| crystal | space group | case | method | remark | work function [eV] |
|---|---|---|---|---|---|
| RuNi$_2$Cu | P4/mmm | (110) face, d$_{slab}$ = 5.4 Å | GGA-PBEsol | - | 4.95 |
| TiTa2Ru4Al | R-3m | (11-20) surface, 10.9 Å film | HISS | - | 4.75 |
| Al2AsSb | Amm2 | (010) surface, 8.1 Å film | HSE | - | 4.67 |
| V2Pd5 | C2/c | (100) surface, 12.1 Å film | HISS | doubtful | 4.42 |
| Hf$_4$Se | - | film, in (100) orientation,, ≈8 Å thick, Hf → Ti substitution at the outermost Hf sites | HSE12s | doubtful: this k-mesh is coarse for a metal | 3.29 |
| SrIn$_2$Bi | Pmmn | (100) face, d$_{slab}$ = 9.7 Å | r²SCAN | - | 3.53 |
| Ti$_2$TaNbC$_4$ | P4mm | (110) face, d$_{slab}$ = 4.4 Å | r2SCAN+SOC | - | 3.44 |
| LaCo4B4 | P42/n | (001) surface, 3.8 Å film | r2SCAN+rVV10 | - | 4.35 |